Simulation summary

At the HSE06@PBE level, a sheet of CaH2O2 shows a calculated widest gap in the density of states around E_F of 5.367 eV and a calculated E_LUMO − E_HOMO of 5.367 eV.
At the DFT-LDA level, InMo in Pm3̄m shows a cell volume per atom of 17.2 Å3/atom.
According to PET-OMat-S (machine-learned potential), Pt₂BiP₃ in P2₁ has a S-wave velocity of the polycrystalline material of 2.609 km s⁻¹ and an elastic-constant Debye temperature T_D of 328.2 K.
According to optB86b-vdW, the (11-20) surface of GaAlNP in P3m1 (7.0 Å film) has an electron affinity of 4.20 eV.
According to MACE-MPA-0 (machine-learned potential), the (010) surface of WMo₂ in Fmmm (4.5 Å thick film) has a surface energy per unit area of 2.71 J/m^2.
At the GGA-PBEsol level, an As-for-Ge substitution (next to 1 Si and 3 Sn) in Sn₂SiGe₃ in P3m1 (1 of 12 replaced) shows a substitutional energy of 0.15 eV.
According to r2SCAN+rVV10, Ba₂ScGaO₄F₂ in I4/mmm has a bulk modulus of 137 GPa.
At the GGA-PBEsol level, GaAlAsP in Cm shows a calculated energy band gap of 1.35 eV.
At the GGA-PBE level, SnPtTe4 in P2/m shows a DOS within ~0.4 eV of E_F of 0.380 states/eV per atom.
At the GGA-PBEsol level, a substitutional Pb dopant in Cu (copper) in Fm3̄m (1 of 27 replaced) (remark: doubtful) shows a substitutional energy of 1.39 eV.
In the lab, C (P63/mmc) shows a highest zone-centre phonon of 1588 cm⁻¹ (graphite, E2u intralayer mode, IR active, infrared reflectance). According to rev-vdW-DF2, graphite (carbon) in P6₃/mmc (remark: without LO-TO splitting) has a top zone-centre optical mode of 1566 cm-1.
At the r2SCAN+D3(BJ) level, a P-for-Se substitution in HfSn₂S₅Se in P3m1 (1 of 4 replaced) shows an a of 3.660 Å, a unit cell dimension c of 18.05 Å, a mean distance between the dopant and its 3 nearest neighbours of 2.615 Å and a ΔV_atom/V_atom of -0.456 %.